Q: What does HSE06 hybrid DFT give for TiAl3-type Ga<sub>3</sub>Nb (+1.6% uniaxial strain along [001])?
A: The density of states within about 0.2 eV of the Fermi level is 0.103 states/eV per atom, the energy relative to the unstrained cell is 3.295 meV/atom and the uniaxial stress, positive in tension is 4.155 GPa.

Q: What does HSE06 hybrid DFT give for InSc<sub>2</sub>Zn (Fm-3m, #225)?
A: The density of states within about 0.2 eV of the Fermi level is 0.520 states/eV per atom and the mean Fermi velocity is 4.122 10⁵ m/s.

Task: estimate the optB88-vdW result for MnFe2Ni3 (P2/m).
Answer: density of states within about 0.2 eV of the Fermi level 1.040 states/eV per atom, spin polarisation near the Fermi level 22.63 % and largest spin moment on one atom 2.397 μB

Task: estimate the r2SCAN+SOC result for AgBCu<sub>2</sub> (R3m, #160) (on the lattice of Pd2AgB).
Answer: density of states within about 0.2 eV of the Fermi level 0.340 states/eV per atom and mean Fermi velocity 7.077 10⁵ m/s

Task: estimate the HSE06 hybrid DFT result for Ag<sub>2</sub>CaCd<sub>2</sub> (I4/mmm, #139).
Answer: density of states within about 0.2 eV of the Fermi level 0.400 states/eV per atom

Task: estimate the HSE06 hybrid DFT result for As<sub>2</sub>NbSi<sub>2</sub>Ti (P4mm, #99).
Answer: density of states within about 0.2 eV of the Fermi level 0.237 states/eV per atom

Q: What does DFT-LDA give for Al<sub>4</sub>AuGaSc (P4/mmm, #123)?
A: The density of states within about 0.2 eV of the Fermi level is 0.369 states/eV per atom.

Task: estimate the r2SCAN+SOC result for IrRhAl4 (C2/m).
Answer: density of states within about 0.2 eV of the Fermi level 0.194 states/eV per atom